the reaction Ti(N(CH3)2)(NH)* + H* → Ti(NH)* + HN(CH3)2* on N/Ti-terminated TiN(100) by rev-vdW-DF2 (remark: the saddle is only one stage's, and another may be higher; DFT didn't follow the whole path) => Ti-N distance in the transition state (breaking bond) 3.61 Å, N-H distance in the transition state (forming bond) 1.02 Å, magnitude of the transition state's imaginary frequency (rigid slab) 62 cm-1, net Bader charge on the adsorbate in the transition state 0.01 e, zero-point correction to the forward barrier 0.12 eV